| Compound | Space group | Case | Functional | Remark | Result |
|---|---|---|---|---|---|
| 4H-SiC | P6<sub>3</sub>mc | sulfur-boron pair (S<sub>C</sub>–B<sub>C</sub>), 4H polytype, charge +1, on the C site with 4 Si at 1.89 Å and the C site with 4 Si at 1.88 to 1.90 Å | r2SCAN | such values missed their lab check | initial-state contribution to the C 1s XPS binding-energy shift from the pristine crystal, averaged over 2 atoms 3.5 Å from the defect centre 0.64 eV; initial-state C 1s core-level binding energy shift relative to the pristine crystal, averaged over 4 atoms at 4.1 Å from the defect center (lower value of 2 inequivalent site types at that distance) 0.11 eV; C 1s BE(defective) − BE(pristine), initial state only, 2-atom mean for the higher-valued of 2 kinds of site at 4.1 Å from the defect centre 0.63 eV; initial-state shift in C 1s core-electron binding energy (ΔCEBE) from its perfect-crystal value, for a single atom 4.5 Å from the defect center 0.60 eV; initial-state shift in C 1s core-electron binding energy (ΔCEBE) from its perfect-crystal value, for a single atom 4.7 Å from the defect center 0.07 eV |
| phosphorus-doped oxide (PSG) with 1 P per 8 Si (Si<sub>32</sub>P<sub>4</sub>O<sub>74</sub> cell) | - | reaction P=O + HCl → P(Cl)-OH of one molecule with one P=O bond, at one 1.45 Å bond picked for a low transition state, with the attacked P bonded to 4 O, and the double bond's O to 1 P | PBE0-D3(BJ) on r2SCAN+rVV10 geometries | barely checked against measurements; the glass is a bond-switching model; probably about 0.2 eV too low, to judge by coupled cluster on molecules; the highest of 2 saddles | ΔE‡ (relative to the separated gas molecule and glass) 0.83 eV; barrier height from the molecule's lowest-energy configuration adjacent to the bond 1.15 eV |
| α-cristobalite SiO2(101) with 4.9 single silanols per nm² | - | band of the O-H stretch of weakly hydrogen-bonded OH bonded to Si (the higher in wavenumber of 2 such; 2 modes per cell) at the reacting site before the step O-SiMe3* + HfCl4 → O-HfCl3* + SiMe3Cl (earlier: SiMe3(NMe2) binds at O-H and loses NMe2 as HNMe2), 1.6 nm² cell | rev-vdW-DF2 | such values missed their lab check in r2SCAN+rVV10 | intensity-weighted ⟨ν̃_harm⟩ 3608 1/cm |
| InGaZnO<sub>4</sub> in the amorphous phase | - | Zn atom (bonded to 4 O; 3.27 Å from the defect) at an O vacancy with one H 2.2 Å away (charge -1; as H on metal; the missing O was bonded to 1 Ga and 2 Zn; the metals nearest to the vacant site are Zn at 1.6 Å, Ga at 1.7 Å, Zn at 1.7 Å, Zn at 2.7 Å and Zn at 3.3 Å) | HSE06 on r2SCAN geometries | such values missed their lab check; a learned potential made the glass; it may ionize in a larger cell; metals trap two of the electrons, and in HSE06 such forms are almost never as stable as charge +1; the sign means little, as η is near 1 | ⁶⁷Zn NQCC (C_Q) 12.6 MHz |
| NH<sub>2</sub>* + O* → NH* + OH* at the Si-terminated (021) facet of ZrSi<sub>2</sub>, Miller indices referred to axes c < a < b | - | - | optB88-vdW//rev-vdW-DF2 | the same calculation in rev-vdW-DF2 missed its lab check | activation energy relative to the separately adsorbed reactants 1.00 eV |
| the reaction Co(CH2CHCH2)(CO)3* → Co(CH2CHCH)(CO)3* + H* on Si-terminated CoSi2(111) precovered with 8.1 Cl per nm² | - | 1.49 nm² cell | r2SCAN+rVV10//rev-vdW-DF2 | the same calculation in rev-vdW-DF2 missed its lab check on clean surfaces' barriers; the barrier may be too high, as the path starts above the reactants' lowest state; the layer rearranges into a higher form than its reference, and a lower one may exist; it binds differently on the clean surface | E<sub>TS</sub>(covered) − E<sub>TS</sub>(clean), both relative to the gas phase 2.70 eV |
| gas-phase dissociative electron attachment e⁻ + LaCl2(OSiMe3) → LaCl2⁻ + OSiMe3 | - | - | r2SCAN-D4//ωB97X-D3(BJ) | not checked against measurements | thermochemical threshold E<sub>th</sub>(0 K) 4.32 eV |
| Rh(acac)(CO)2 adsorbed on Rh(211) precovered with 5.6 CH3 per nm² | - | 1.78 nm² cell, acac: acetylacetonate | RPBE//rev-vdW-DF2 | the same calculation in rev-vdW-DF2 missed its lab check on clean surfaces; an adsorbed state may be short-lived | change in adsorption energy relative to the clean surface (positive = weaker binding) 2.89 eV |
| Si | - | manganese-gold pair (Mn<sub>i</sub>–Au<sub>Si</sub>), net spin 3 μB at charge +1 and 4 μB at charge 0 | DD-r2SCAN | may be a broken-symmetry spin state | mass-weighted displacement ΔQ between charge states +1 and 0 1.54 amu^½ Å; largest atomic displacement between the +1 and 0 charge states 0.08 angstrom |
| ZnSnO<sub>3</sub> glass | - | one H2 molecule, at one cell's lowest site, centred 2.42 Å from the nearest atom of the undisturbed glass, closest contact H to O 2.18 Å | rev-vdW-DF2 on r2SCAN+rVV10 geometries | not checked against measurements; a learned potential made the glass; for the intact gas, which may also react with the glass | energy of solution from the gas phase (negative if energetically favourable) 0.15 eV |
| amorphous Ga2O3 | - | O atom (bonded to 4 Ga; 3.48 Å from the defect) at interstitial H (charge -1; as H on metal; nearest metals Ga at 1.6 Å, Ga at 2.8 Å, Ga at 2.9 Å, Ga at 3.0 Å and Ga at 3.2 Å) | r2SCAN | not checked against measurements; a learned potential made the glass; usually not the lowest form at this charge; without the cell's charged background, about 0.2 eV higher per unit of positive charge; with the core hole its sign may differ | O 1s binding energy shift in the initial-state approximation, relative to the O mean in the pristine film 0.25 eV; initial-state O 1s core-level binding energy shift relative to the same atom in the defect-free structure -0.29 eV |
| InF<sub>3</sub>(01-12) facet | - | ligand transfer F* + AlCl2(CH3) → Cl* + AlFCl(CH3), which hands Cl to a top In atom (originally bonded to 6 F), 1.17 nm² cell | r2SCAN+rVV10 | the path is probably at a poor site | length of the Cl–In bond formed in the reaction, in the product geometry 2.55 angstrom |
| amorphous indium zinc oxide with an atomic In:Zn ratio of 1:2 | - | O atom (bonded to 1 In and 3 Zn; 1.68 Å from the defect) at an O vacancy holding two H (charge +2; as one H on metal and a hydroxyl; the missing O was bonded to 1 In and 3 Zn; nearest metals Zn at 1.9 Å, Zn at 2.0 Å, In at 2.2 Å, Zn at 2.2 Å and Zn at 2.8 Å) | LAK on r2SCAN geometries | such values missed their lab check; a learned potential made the glass | ¹⁷O QCC (C_Q) -1.72 MHz |
| wurtzite AlN | P63mc | B on Al's site next to Y on Al's site, charge +1, spin 1/2, about Cs symmetry | HSE06 | - | total spin-up minus spin-down population of the Al atoms 0.01 electrons; total spin-up minus spin-down population of the B atoms 0.00 electrons; total spin-up minus spin-down population of the N atoms 0.99 electrons; total spin-up minus spin-down population of the Y atoms 0.00 electrons |
| amorphous indium gallium oxide with an atomic In:Ga ratio of 3:1 | - | O atom (bonded to 3 In; 3.10 Å from the defect) at an O vacancy holding two H (charge 0; as two H on metals; the missing O was bonded to 3 In and 1 Ga; nearest metals In at 2.1 Å, Ga at 2.2 Å, In at 2.3 Å, In at 2.4 Å and In at 3.3 Å) | r2SCAN | such values missed their lab check; a learned potential made the glass | ¹⁷O QCC (C_Q) 4.86 MHz; asymmetry parameter η of the electric field gradient tensor 0.75 |
| otherwise H-covered Al<sub>0.5</sub>Ga<sub>0.5</sub>N(0001) | - | reaction NH2* + H* → NH3(g) (recombinative desorption) at two neighbouring top atoms (Ga-NH2 and Ga-H), H on three top atoms in four, 1.02 nm² cell | RPBE//r2SCAN+rVV10 | not checked against measurements; one random arrangement of the alloy; the surface rearranged as it relaxed | gaseous product desorption energy 1.30 eV |